{"formula": "gas-phase reaction TeMe(NH2) → TeMe + NH2", "xc": "ωB97M(2)//PBE0-D3(BJ)", "remark": "not checked against measurements; spin-orbit coupling is treated only roughly", "bond dissociation enthalpy at 298 K [kJ/mol]": 223.8}
{"formula": "rutile SnO2", "sg": "P42/mnm", "case": "cobalt interstitial defect (Co_i), at the energy minimum of the migration path", "xc": "PBEsol", "remark": "the supercell may bias an open shell's anisotropy; not checked against measurements", "lowest principal value of the elastic dipole (positive if it expands the crystal) (charge +2, Fermi level at the valence band top) [eV]": 6.2, "middle principal value of the elastic dipole (positive if it expands the crystal) (charge +2, Fermi level at the valence band top) [eV]": 7.7, "highest principal value of the elastic dipole (positive if it expands the crystal) (charge +2, Fermi level at the valence band top) [eV]": 14.1}
{"formula": "the gas-phase dissociation BF3(NH3) → BF2(NH3) + F", "xc": "CCSD(T)//ωB97X-D3(BJ)", "remark": "not checked against measurements", "bond dissociation energy at 0 K [eV]": 7.41}
{"formula": "formation of solid iridium from IrF6(g) and 3 H2(g) with release of 6 HF(g)", "xc": "rev-vdW-DF2", "remark": "this method missed its lab check, putting depositions too far uphill", "electronic reaction energy [eV]": -5.99, "reaction free energy with each gas at 1 bar (200 °C) [eV]": -7.20, "reaction free energy with each gas at 1 bar (300 °C) [eV]": -7.52, "reaction free energy with each gas at 1 bar (400 °C) [eV]": -7.85}